First-principles data

Calculations on a Ge atom occupying a Bi lattice site in a sheet of CuZnBi (1 in 8) with r2SCAN yield a substitution energy of 0.66 eV.

Calculations on orthorhombic Mg$_{2}$CdS$_{2}$Se (010) in Cmc2$_{1}$ (10.7 Å film) with HSE06 yield an E$_{vac}$ − E$_{VBM}$ of 6.78 eV.